Computed values

formula	symmetry	case	functional	remark	result
pristine GaN(101̄0)	-	ordered monolayer of the carboxylic acid C9H18O2 (R-COOH → RCOO* + H*, R = octyl, H* on a surface anion), 3.04 molecules/nm², 1 per cell	optB88-vdW on rev-vdW-DF2 geometries	not checked against measurements	average reaction energy per adsorbate (uncoated surface and gas as reference, negative = favourable) -4.36 eV
hydroxylated monoclinic HfO2(001), with 7.6 bridging OH per nm²	-	Cl atom (in Cl5Si2; bonded to Si; Cl-Si 2.23 Å) of the adsorbed product of the step O-H* + Si2Cl6 → O-Si(SiCl3)Cl2* + HCl (SiCl3 = trichlorosilyl), coverage 0.95 per nm²	r2SCAN+rVV10	the product may have lower forms	height above the topmost non-hydrogen atom of the adsorbate-free surface 2.0 Å
zircon-type HfSiO₄	-	vacancy–P complex (v_O–P_Si), charge -3, atom: Hf with 7 O at 2.15 to 2.44 Å and 1 P at 2.42 Å, 2.4 Å from the defect	PBEsol ΔSCF on r2SCAN geometries	such values missed their lab check, which had only other elements; the frozen core may make Hf's shifts 10 to 20% too large; less sure, as charge may have moved towards the hole	change in hafnium 4f binding energy from its perfect-crystal value -2.16 eV
amorphous In-Ga oxide (In:Ga = 2:1)	-	In atom (bonded to 7 O at 2.07 to 2.47 Å), defect-free, quenched sample 8	r2SCAN with semicore states	such values missed their lab check, which had only other elements; a learned potential made the glass; the sign means little, as η is near 1	C_Q(¹¹⁵In) -260 MHz
cluster of 3 Re atoms on Ta(110)	-	most stable structure located, not reacted with the substrate	DFT (PBEsol)	the same calculation in r2SCAN+rVV10 missed its lab check	average adatom–adatom binding energy per atom of the cluster, isolated-adatom reference (positive = attractive) 0.14 eV; detachment energy of one atom to an isolated adatom 0.44 eV; E/atom above the bulk metal 1.03 eV; energy released per atom on forming the adsorbed cluster from free gas-phase atoms (positive if exothermic) 7.76 eV
otherwise uncovered (110) surface of GaSb	-	reaction H2(g) + Cl* → H* + HCl(g) (exchange with a surface group; the molecule's H atom bonds to the surface group's Cl atom, and the rest of the molecule stays on the surface) at a surface Ga atom, Sb-H at a neighbouring site, 1.58 nm² periodic surface cell	ωB97M-V//r2SCAN+rVV10	not checked against measurements	adsorption energy before reaction (negative if bound) -0.14 eV; energy of the separated products relative to the separated reactants 1.10 eV; reaction energy from separated reactants to adsorbed products, before desorption 0.64 eV; desorption energy of the gaseous product 0.47 eV
zinc-blende SiGe	F4̄3m, no. 216	Co at the Si position (Co_Si), an ordered alloy, charge -1, spin 1, about Cs symmetry, nucleus: Ge with 1 Co at 2.36 Å and 3 Si at 2.39 to 2.40 Å, 2.36 Å from the atom with the most spin	PBEsol on HSE06 geometries	-	net spin within the atom's Voronoi cell 0.097 electrons
ZnO:Be (25 cat%), layered hexagonal structure with the layers fixed flat	-	εxx = εyy = +2% referred to the wurtzite phase's (0001) plane, one SQS realization, Zn₃₆Be₁₂O₄₈	DFT (r2SCAN)	not checked against measurements	ΔE vs. wurtzite film 175.4 meV per formula unit
amorphous In2O3	-	O atom (bonded to 4 In; 2.83 Å from the defect) at an O vacancy holding one H (charge +1; as H on metal; the missing O was bonded to 4 In; nearest metals In at 2.1 Å, In at 2.1 Å, In at 2.4 Å, In at 2.5 Å and In at 3.5 Å)	LAK on r2SCAN geometries	such values missed their lab check; a learned potential made the glass	C_Q(¹⁷O) 1.22 MHz
the reaction CH2CCHC(CH2)O* → CH2C(O)CHCCH* + H* on Al/Ru-terminated RuAl(110)	-	-	optB88-vdW//rev-vdW-DF2	not checked against measurements	reaction energy relative to isolated adsorbed species, without coadsorbate interactions -0.28 eV
SiC	P63mc	Ga on Si's site at the Si core of the basal 90° Shockley partial, 4H polytype, Burgers vector 1/3⟨1-100⟩, line along ⟨11-20⟩, glide plane (0001), core structure: glide set, with the single-period reconstruction, one defect per 12.3 Å of line	HSE06 on r2SCAN geometries	the same calculation in r2SCAN missed its lab check in Si	defect–dislocation interaction energy, attraction counted as positive, Fermi energy 0.76 eV above the valence band edge 1.87 eV; defect–dislocation interaction energy, attraction counted as positive, Fermi energy 2.61 eV above the valence band edge 0.46 eV
α-cristobalite SiO2(101) with 4.9 single silanols per nm²	-	band of the O-H stretch of weakly hydrogen-bonded OH bonded to Si (the lower in wavenumber of 2 such; 2 modes per cell) at the reacting site before the step O-H* + SiMe3(NEt2) → O-SiMe2(NEt2)* + CH4, 1.6 nm² cell	DFT (PBEsol)	such values missed their lab check in r2SCAN+rVV10	harmonic vibrational frequency (intensity-weighted average) 3492 1/cm